Simulation summary

gaseous ZnCl(dmp), name: chloro(3-dimethylaminopropyl)zinc / PBE0-D3(BJ)//ωB97X-D3(BJ) (remark: not checked against measurements; the ion is at best metastable) / vertical detachment energy of the anion: 0.86 eV
gaseous Ti(OiPr), name: isopropoxotitanium / r²SCAN-D4//ωB97X-D3(BJ) (remark: not checked against measurements) / vertical detachment energy of the anion: 0.62 eV
gaseous Zr(NEtMe)2, name: bis(ethylmethylamido)zirconium / ωB97M-V//ωB97X-D3(BJ) (remark: not checked against measurements) / vertical detachment energy of the anion: 0.49 eV
gaseous ClCN, name: cyanogen chloride / PBE0-D3(BJ)//ωB97X-D3(BJ) (remark: not checked against measurements) / vertical detachment energy of the anion: 3.99 eV
gaseous Fe(C2H4)(CO)3, name: tricarbonyl(ethylene)iron / PBE0-D3(BJ)//ωB97X-D3(BJ) (remark: not checked against measurements; the double hybrid and the other functionals disagree) / vertical detachment energy of the anion: 2.56 eV
gaseous ZnHI, name: hydridoiodozinc / B2GP-PLYP-D3(BJ)//ωB97X-D3(BJ) (remark: not checked against measurements; probably a little low, as the bonds to iodine come out too short) / vertical detachment energy of the anion: 1.46 eV
gaseous AlCl3(thf), name: trichloro(tetrahydrofuran)aluminium / r²SCAN-D4//ωB97X-D3(BJ) (remark: not checked against measurements; the ion is at best metastable) / VDE (anion optimizes to a loose complex of fragments): 2.93 eV
gaseous ZrMe, name: methylzirconium / ωB97M-V//ωB97X-D3(BJ) (remark: not checked against measurements) / vertical detachment energy of the anion: 0.69 eV
gaseous RhClBr2, name: dibromochlororhodium / CCSD(T)//ωB97X-D3(BJ) (remark: not checked against measurements; a ground state's spin is unsure; not a one-electron transition, so may not be a spectrum's first strong band) / vertical detachment energy of the anion: 4.60 eV
gaseous ReI5, name: rhenium pentaiodide / B2GP-PLYP-D3(BJ)//ωB97X-D3(BJ) (remark: not checked against measurements; includes a large, rough spin-orbit shift; spin-contaminated; probably a little low, as the bonds to iodine come out too short) / vertical detachment energy of the anion: 3.72 eV
gaseous MnMe(CO), name: carbonyl(methyl)manganese / PBE0-D3(BJ)//ωB97X-D3(BJ) (remark: not checked against measurements) / vertical detachment energy of the anion: 0.62 eV
gaseous CMe2, name: dimethylcarbon / CCSD(T)//ωB97X-D3(BJ) (remark: not checked against measurements; spin-contaminated) / vertical detachment energy of the anion: 0.48 eV
gaseous NiBr, name: nickel monobromide / CCSD(T)//ωB97X-D3(BJ) (remark: not checked against measurements; a ground state's spin is unsure; not a one-electron transition, so may not be a spectrum's first strong band) / vertical detachment energy of the anion: 1.53 eV
gaseous TiI3, name: titanium triiodide / ωB97M-V//ωB97X-D3(BJ) (remark: not checked against measurements; unsure, as CCSD(T) disagrees; probably a little low, as the bonds to iodine come out too short) / vertical detachment energy of the anion: 3.07 eV
gaseous ZnEt2(PMe3), name: diethyl(trimethylphosphine)zinc / PBE0-D3(BJ)//ωB97X-D3(BJ) (remark: not checked against measurements; the ion is at best metastable) / VDE (anion optimizes to a loose complex of fragments): 0.35 eV
gaseous IrCl(NH2), name: amidochloroiridium / ωB97M-V//ωB97X-D3(BJ) (remark: not checked against measurements) / vertical detachment energy of the anion: 2.43 eV